Calculated properties

[r²SCAN + a Boltzmann size-effect model] ScPd in Pm-3m, (111) top surface, current in that plane and perpendicular to [10-1], single crystal with fully diffuse surfaces (remark: not checked against measurements; its bulk resistivity comes from a calculation that missed its lab check): 295 K resistivity of a 5 nm-thick film = 19.9 μΩ cm, 295 K resistivity of a 10 nm-thick film = 14.9 μΩ cm, 295 K resistivity of a 20 nm-thick film = 12.4 μΩ cm
[r²SCAN with spin–orbit coupling + a Boltzmann size-effect model] GaLi₂Pt in F4̄3m, Fuchs–Sondheimer p = 0, no grain-boundary scattering, averaged over orientations (remark: not checked against measurements; its bulk resistivity comes from a calculation that missed its lab check): 295 K resistivity of a 5 nm-thick film = 17.4 μΩ cm, 295 K resistivity of a 10 nm-thick film = 13.3 μΩ cm, 295 K resistivity of a 20 nm-thick film = 11.1 μΩ cm, 295 K resistivity of a 50 nm-thick film = 9.78 μΩ cm
[r²SCAN + a Boltzmann size-effect model] B2 AlIr, (110)-oriented single crystal, current in the (110) plane at 90° to [001], completely diffuse boundary scattering at the surfaces (remark: not checked against measurements; its bulk resistivity comes from a calculation that missed its lab check): 295 K resistivity of a 5 nm-thick film = 22.8 μΩ cm, 295 K resistivity of a 10 nm-thick film = 15.1 μΩ cm, 295 K resistivity of a 20 nm-thick film = 10.4 μΩ cm
[r²SCAN + a Boltzmann size-effect model] MgRu₂Sc₃ in P4/mmm, (110)-oriented single crystal, current direction [11̄0], completely diffuse boundary scattering at the surfaces (remark: not checked against measurements; its bulk resistivity comes from a calculation that missed its lab check): 295 K resistivity of a 5 nm-thick film = 32.8 μΩ cm, 295 K resistivity of a 10 nm-thick film = 22.5 μΩ cm, 295 K resistivity of a 20 nm-thick film = 17.2 μΩ cm
[PBEsol + a Boltzmann size-effect model] cubic Laves phase Be₂Cu, Fuchs–Sondheimer p = 0, no grain-boundary scattering, averaged over orientations (remark: not checked against measurements; its bulk resistivity comes from a calculation that missed its lab check): 295 K resistivity of a 5 nm-thick film = 16.2 μΩ cm, 295 K resistivity of a 10 nm-thick film = 11.1 μΩ cm, 295 K resistivity of a 20 nm-thick film = 8.19 μΩ cm, 295 K resistivity of a 50 nm-thick film = 6.27 μΩ cm
[RPBE + a Boltzmann size-effect model] γ-MoNi₃, averaged over crystal orientations, single-crystalline, specularity p = 0, a axis shorter than b (remark: not checked against measurements; its bulk resistivity comes from a calculation that missed its lab check): 295 K resistivity of a 5 nm-thick film = 64.0 μΩ cm, 295 K resistivity of a 10 nm-thick film = 52.3 μΩ cm, 295 K resistivity of a 20 nm-thick film = 46.5 μΩ cm, 295 K resistivity of a 50 nm-thick film = 43.3 μΩ cm
[r²SCAN + a Boltzmann size-effect model] scandium monogermanide (ScGe) in Cmcm, Fuchs–Sondheimer p = 0, no grain-boundary scattering, averaged over orientations (remark: not checked against measurements; its bulk resistivity comes from a calculation that missed its lab check): 295 K resistivity of a 5 nm-thick film = 69.2 μΩ cm, 295 K resistivity of a 10 nm-thick film = 52.5 μΩ cm, 295 K resistivity of a 20 nm-thick film = 43.8 μΩ cm, 295 K resistivity of a 50 nm-thick film = 38.9 μΩ cm
[PBEsol + a Boltzmann size-effect model] 9R Li in R-3m, averaged over orientations, single crystal with fully diffuse surfaces: 295 K resistivity of a 5 nm-thick film = 19.3 μΩ cm, 295 K resistivity of a 10 nm-thick film = 14.8 μΩ cm, 295 K resistivity of a 20 nm-thick film = 12.3 μΩ cm, 295 K resistivity of a 50 nm-thick film = 10.9 μΩ cm
[PBEsol + a Boltzmann size-effect model] MgPPd₅ in P4/mmm, Fuchs–Sondheimer p = 0, no grain-boundary scattering, averaged over orientations (remark: not checked against measurements; its bulk resistivity comes from a calculation that missed its lab check): 295 K resistivity of a 5 nm-thick film = 31.2 μΩ cm, 295 K resistivity of a 10 nm-thick film = 22.1 μΩ cm, 295 K resistivity of a 20 nm-thick film = 17.1 μΩ cm, 295 K resistivity of a 50 nm-thick film = 14.0 μΩ cm
[r²SCAN + a Boltzmann size-effect model] Al₂CaZn₂ in I4/mmm, (001)-oriented single crystal, current direction [100], completely diffuse boundary scattering at the surfaces (remark: not checked against measurements; its bulk resistivity comes from a calculation that missed its lab check): 295 K resistivity of a 5 nm-thick film = 14.4 μΩ cm, 295 K resistivity of a 10 nm-thick film = 11.2 μΩ cm, 295 K resistivity of a 20 nm-thick film = 9.44 μΩ cm
[r²SCAN + a Boltzmann size-effect model] CaPt5 in P6/mmm, (10-10) top surface, current in that plane and perpendicular to [0001], single crystal with fully diffuse surfaces (remark: not checked against measurements; its bulk resistivity comes from a calculation that missed its lab check): 295 K resistivity of a 5 nm-thick film = 33.1 μΩ cm, 295 K resistivity of a 10 nm-thick film = 27.2 μΩ cm, 295 K resistivity of a 20 nm-thick film = 23.8 μΩ cm
[RPBE + a Boltzmann size-effect model] CrB-type calcium monosilicide in Cmcm, Fuchs–Sondheimer p = 0, no grain-boundary scattering, averaged over orientations (remark: not checked against measurements; its bulk resistivity comes from a calculation that missed its lab check): 295 K resistivity of a 5 nm-thick film = 75.4 μΩ cm, 295 K resistivity of a 10 nm-thick film = 58.8 μΩ cm, 295 K resistivity of a 20 nm-thick film = 49.9 μΩ cm, 295 K resistivity of a 50 nm-thick film = 44.7 μΩ cm